{"compound": "monoclinic hafnium oxide", "space_group": "P21/c, #14", "system": "(Y(Hf)–Sn(Hf)) defect complex, charge 0, spin 1/2, about C1 symmetry, nucleus: Y with 7 O at 2.15 to 2.39 Å, part of the defect, 4.5 Å from the atom with the most spin", "method": "PBEsol on HSE06 geometries", "remark": "the isotropic part lacks core polarization", "isotropic ⁸⁹Y hyperfine coupling a [MHz]": -8.64, "axial ⁸⁹Y hyperfine coupling b (A∥ = a + 2b) [MHz]": -2.93}
{"compound": "cubic yttrium oxide", "system": "Cl(O) center, charge -1, spin 1, about C1 symmetry, nucleus: Y with 6 O at 2.23 to 2.36 Å, 5.45 Å from the atom with the most spin", "method": "HSE06", "remark": "hardly checked against measurements for such a metal; the orbital term is left out, and may be large; the isotropic part lacks core polarization", "isotropic ⁸⁹Y hyperfine coupling a [MHz]": -9.55, "axial ⁸⁹Y hyperfine coupling b (A∥ = a + 2b) [MHz]": -1.32}
{"compound": "α-quartz germanium dioxide", "system": "(Y(Ge)–Y(Ge)) defect complex, charge -1, spin 1/2, about C1 symmetry, nucleus: Y with 7 O at 2.09 to 3.01 Å, part of the defect, 4.74 Å from the atom with the most spin", "method": "DD-PBE0 on HSE06 geometries", "remark": "this charge is never the stable one; the isotropic part lacks core polarization", "isotropic ⁸⁹Y hyperfine coupling a [MHz]": -1.47, "axial ⁸⁹Y hyperfine coupling b (A∥ = a + 2b) [MHz]": -0.36}
{"compound": "wurtzite AlN", "space_group": "P63mc", "system": "Ga on Al's site next to Y on Al's site, charge +1, spin 1/2, about C1 symmetry, nucleus: Y with 5 N at 2.14 to 2.85 Å, part of the defect, 2.2 Å from the atom with the most spin", "method": "HSE06", "remark": "the isotropic part lacks core polarization", "isotropic ⁸⁹Y hyperfine coupling a [MHz]": -16.9, "axial ⁸⁹Y hyperfine coupling b (A∥ = a + 2b) [MHz]": -13.4}
{"compound": "α-alumina", "system": "(Y(Al)–Y(Al)) defect complex, charge +2, spin 1, about C1 symmetry, nucleus: Y with 8 O at 2.07 to 2.99 Å, part of the defect, 4.27 Å from the atom with the most spin", "method": "PBEsol on HSE06 geometries", "remark": "the isotropic part lacks core polarization", "isotropic ⁸⁹Y hyperfine coupling a [MHz]": -6.67, "axial ⁸⁹Y hyperfine coupling b (A∥ = a + 2b) [MHz]": -2.30}
{"compound": "zircon-type ZrSiO4", "system": "(Y(Zr)–Al(Si)) defect complex, charge -1, spin 1/2, about Cs symmetry, nucleus: Y with 8 O at 2.18 to 2.41 Å, part of the defect, 2.3 Å from the atom with the most spin", "method": "DD-PBE0 on HSE06 geometries", "remark": "the isotropic part lacks core polarization", "isotropic ⁸⁹Y hyperfine coupling a [MHz]": 4.52, "axial ⁸⁹Y hyperfine coupling b (A∥ = a + 2b) [MHz]": 0.23}